Calculated properties

compound; system; functional; remark; result
dissociative electron capture by ZrI to give Zr + I⁻ in the gas phase; -; PBE0-D3(BJ)//ωB97X-D3(BJ); "not checked against measurements; a ground state's spin is unsure; an atom's spin-orbit lowering may be too small"; thermochemical threshold at 0 K 0.66 eV
amorphous In-Ga-Zn oxide (In:Ga:Zn = 1:1:2); "O atom (bonded to 1 In and 3 Zn; 3.33 Å from the defect) at an O vacancy (charge 0; the missing O was bonded to 1 In, 1 Ga and 2 Zn; nearest metals Zn at 1.6 Å, Zn at 1.7 Å, In at 2.1 Å, Ga at 2.9 Å and Ga at 3.7 Å)"; LAK on r²SCAN geometries; "such values missed their lab check; a learned potential made the glass; includes a lasting rearrangement of the glass"; nuclear quadrupole coupling constant C_Q of ¹⁷O 1.96 MHz